First-principles data

According to r²SCAN, NZr (Fm3̄m, cubic) (compressed along the [100] axis, cell otherwise free to relax) (remark: past the first instability in r2SCAN) has a Zr-N bond length (most elongated or least shortened bond) under a compressive strain of 23.5% of 2.518 angstrom, a Zr-N bond length (most elongated or least shortened bond) under a compressive strain of 24% of 2.541 angstrom, a Zr-N bond length (most elongated or least shortened bond) under a compressive strain of 24.7% of 2.567 angstrom and a Zr-N bond length (most elongated or least shortened bond) under a compressive strain of 25% of 2.605 angstrom.